Calculated properties

Crystal & Space group & Case & Method & Remark & Result \\
\hline
dissociative attachment (e + BiF → Bi + F⁻, gas phase) & - & - & CCSD(T)//ωB97X-D3(BJ) & not checked against measurements & thermodynamic threshold energy at 0 K 0.51 eV \\
aqueous half-reaction [MoO2(OH)2(H2O)] + e⁻ ⇌ [MoO(OH)4]⁻ & - & - & r2SCAN-D4/SMD//B3LYP-D4 with no outer waters and a literature proton hydration energy & the same calculation in ωB97M-V/SMD missed its lab check; the method's mean absolute error on like measurements is 0.26 V & standard reduction potential E° versus the standard hydrogen electrode -0.45 V \\
gas-phase dissociative electron attachment e⁻ + Ta(NtBu)Br → Ta(NtBu)⁻ + Br & - & - & B2GP-PLYP-D3(BJ)//ωB97X-D3(BJ) & not checked against measurements; a ground state's spin is unsure; spin-contaminated & thermodynamic threshold energy at 0 K 3.69 eV \\
amorphous form of In2O3 & - & O atom (bonded to 4 In; 3.87 Å from the defect) at interstitial H (charge -1; as a hydroxyl; nearest metals In at 2.9 Å, In at 2.9 Å, In at 2.9 Å, In at 3.0 Å and In at 3.0 Å) & HSE06 on r2SCAN geometries & such values missed their lab check; a learned potential made the glass; it may ionize in a larger cell; metals trap two of the electrons, and in HSE06 such forms are almost never as stable as charge +1; includes a lasting rearrangement of the glass & C_Q(¹⁷O) 1.60 MHz \\
reaction CH3C(CH3)CHC(CH3)CH3* → Hdmpd* + H* on Ru(0001) & - & Hdmpd: 2,4-dimethyl-1,3-pentadiene & harmonic transition-state theory on RPBE//rev-vdW-DF2 & - & log₁₀ of the forward rate constant kf (s⁻¹) at 200 °C 8.8; log₁₀ of the forward rate constant kf (s⁻¹) at 300 °C 9.5; log₁₀ of the forward rate constant kf (s⁻¹) at 400 °C 10.0; log10(k_rev/s⁻¹) at 300 °C, per site at unit coverages 5.4 \\
amorphous InGaZnO_x (In/Ga/Zn molar ratio 4/1/1) & - & O atom (neighbours Ga at 1.86 Å (which has 4 O), Zn at 2.01 Å (4 O), In at 2.14 Å (5 O), In at 2.28 Å (5 O); 2.78 Å from the defect) at an O vacancy holding one H (charge +1; as H on metal; the missing O was bonded to 3 In and 1 Ga; nearest metals In at 2.2 Å, In at 2.2 Å, In at 2.3 Å, Ga at 2.4 Å and In at 3.1 Å) & DFT-r2SCAN & such values missed their lab check; a learned potential made the glass & C_Q(¹⁷O) -2.94 MHz; asymmetry parameter η of the electric field gradient tensor 0.60 \\
ligand redistribution SiCl4(g) + AlH(CH3)2(g) → SiHCl3(g) + Al(CH3)2Cl(g) & - & - & ωB97X-D3(BJ) & - & entropy change at 298 K and 1 bar from the separated reactants to the singlet activated complex of step 2 of 2 -166.4 J/(mol K); zero-point part of the activation enthalpy with respect to the separated reactants in step 2 of the 2-step singlet mechanism 11.1 kJ mol⁻¹ \\
monoclinic HfO2 & P21/c & Si on Hf's site next to interstitial O, charge +1, spin 1/2, about C1 symmetry, nucleus: Hf with 8 O at 2.03 to 2.68 Å, 2.68 Å from the atom with the most spin & DD-PBE0 on HSE06 geometries & - & Voronoi spin population of the atom -0.003 electrons \\
amorphous InGaZnO4 & - & Ga atom (bonded to 5 O; to 4 O without the defect; 2.53 Å from the defect) (the higher in shift of 2 such) at interstitial H (charge -1; as a hydroxyl; nearest metals Ga at 2.5 Å, Ga at 2.5 Å, Ga at 2.8 Å, Ga at 2.9 Å and In at 3.0 Å) & DFT-r2SCAN & not checked against measurements; a learned potential made the glass; metals trap two of the electrons, and in HSE06 such forms are almost never as stable as charge +1; includes a lasting rearrangement of the glass; without the cell's charged background, about 0.2 eV higher per unit of positive charge; with the core hole its sign may differ & Ga 1s binding energy shift without final-state effects, relative to the Ga average in the defect-free film 0.27 eV; initial-state Ga 1s core-level shift (CLS) from the same atom's binding energy in the pristine structure -0.11 eV \\
gaseous CrO2Br & - & name: bromodioxochromium & ωB97M-V without VV10//ωB97X-D3(BJ) & not checked against measurements & mean static electronic polarisability 8.85 Å3 \\
gas-phase reaction Pt(MeCp)(CH3)3 → Pt(MeCp)(CH3)2 + CH3 & - & - & ωB97M(2)//PBE0-D3(BJ) & not checked against measurements & enthalpy change for the reaction at 298 K 231.4 kJ mol⁻¹ \\
sinoite (disilicon dinitride oxide) & - & vacancy on the silicon sublattice, charge +1, spin 1/2, about C1 symmetry, nucleus: Si with 1 O at 1.62 Å and 3 N at 1.71 to 1.74 Å, 3.49 Å from the atom with the most spin & r2SCAN on HSE06 geometries & the state is in doubt & Voronoi spin population of the atom 0.001 electrons \\